compound	case	method	remark	result
+2 charged peroxide defect (self-trapped holes) in amorphous indium gallium zinc oxide (In:Ga:Zn = 2:1:2)	charge +2, as a peroxide ion, with O bonded to Zn at 1.98 Å, In at 2.30 Å, and O bonded to Ga at 1.96 Å, In at 2.15 Å	DFT-r2SCAN	a learned potential made the glass	O-O bond length 1.495 Å; highest harmonic wavenumber of the defect's atoms, with the host held 850 cm-1; mean Bader charge of that O -0.70 e
amorphous InGaZnO4	O atom (bonded to 1 In and 2 Zn; 2.33 Å from the defect) at an O vacancy holding one H (charge -1; as H on metal; the missing O was bonded to 1 In, 1 Ga and 1 Zn; nearest metals Ga at 1.8 Å, Zn at 2.1 Å, In at 2.6 Å, Zn at 2.7 Å and Zn at 3.3 Å)	DFT-r2SCAN	such values missed their lab check; a learned potential made the glass; it may ionize in a larger cell; metals trap two of the electrons, and in HSE06 such forms are almost never as stable as charge +1; includes a lasting rearrangement of the glass	quadrupole coupling C_Q of ¹⁷O 1.84 MHz; field-gradient asymmetry η 0.53
polar orthorhombic (Pca21) HfO2 with Sn on 6.25% of the cation sites	stress-free, one quasi-random Hf30Sn2O64 cell, uniform polarization reversal with oxygen crossing the cation planes, through Pbcm	DFT-r2SCAN	not checked against measurements	switching barrier 180.7 meV per formula unit; energy of the reversed state relative to the start, with the dopants left in place 0.1 meV per formula unit; spontaneous polarization (half the charge switched along c) 71.2 μC/cm²
CNH adsorbed on Si-terminated CoSi2(111)	-	r²SCAN+rVV10//rev-vdW-DF2	the same calculation in rev-vdW-DF2 missed its lab check	formation energy (against CH4(g), NH3(g) and H2(g)) 2.28 eV